DFT results

At the r²SCAN level, an O atom (of a hydroxyl; neighbours Zn at 1.97 Å (which has 4 O), Zn at 2.05 Å (4 O), In at 2.22 Å (5 O); H at 0.984 Å; 0.98 Å from the defect) at an O vacancy holding two H (charge +2; as one H on metal and a hydroxyl; the missing O was bonded to 3 Ga; nearest metals Ga at 1.6 Å, Ga at 2.1 Å, Ga at 2.7 Å, Ga at 2.9 Å and In at 3.4 Å) in amorphous InGaZnO4 (cooled at 3 K/ps) (remark: such values missed their lab check; a learned potential made the glass; includes a lasting rearrangement of the glass) shows a C_Q(¹⁷O) of -4.78 MHz and a quadrupolar asymmetry parameter η_Q of 0.21.
According to r²SCAN, an O atom (bonded to 2 In and 2 Zn at 1.92 to 2.18 Å) in amorphous In-Ga-Zn-O (In:Ga:Zn = 1:1:2) (quenched structure 5, no defects) (remark: such values missed their lab check; a learned potential made the glass) has a C_Q(¹⁷O) of -2.35 MHz and a quadrupolar asymmetry parameter η_Q of 0.81.
According to r²SCAN, an O atom (bonded to 1 In and 2 Ga at 1.85 to 2.12 Å) in amorphous indium gallium oxide with an atomic In:Ga ratio of 2:1 (quenched structure 1, no defects) (remark: such values missed their lab check; a learned potential made the glass) has a C_Q(¹⁷O) of 6.02 MHz and a quadrupolar asymmetry parameter η_Q of 0.40.
At the r²SCAN level, an O atom (bonded to 1 In, 2 Ga and 1 Zn at 1.92 to 2.19 Å) in amorphous In-Ga-Zn oxide (In:Ga:Zn = 2:2:1) (defect-free, quenched sample 3) (remark: such values missed their lab check; a learned potential made the glass) shows a C_Q(¹⁷O) of 2.22 MHz and a quadrupolar asymmetry parameter η_Q of 0.68.